Computed values

Q: What does HSE06 ΔSCF on r2SCAN geometries give for P on Si's site next to interstitial O in 4H-SiC in P63mc (4H polytype, charge +1, on the Si site with 4 C at 1.88 to 1.89 Å and the C site with 4 Si at 1.88 to 1.90 Å, atom: O with 1 C at 1.40 Å and 2 Si at 1.61 to 2.01 Å, part of the defect) (remark: such values missed their lab check)?
A: The O 1s BE shift referenced to the oxygen-on-carbon defect with charge +2 is -1.57 eV.